Simulation summary

At the DFT (PBEsol) level, a gallium-on-platinum substitution in Ir₂Pt (space group I4/mmm) (1 of 9 replaced) shows a density of states N(E) averaged over approximately EF ± 0.4 eV of 1.085 states/eV per atom.